DFT results

formula  symmetry  case  functional  result  experimental value
tantalum (Ta)  Im3̄m  on the r2SCAN structure  RPA  incompressibility 200 GPa  bulk modulus 196.3 GPa (bcc, polycrystal, 298 K)
cubic spinel cadmium chromite  -  on the r2SCAN+U structure  r²SCAN+U with independent particles and r²SCAN+U's gap, at 589 nm  index of refraction 2.37; linear birefringence 0.000  -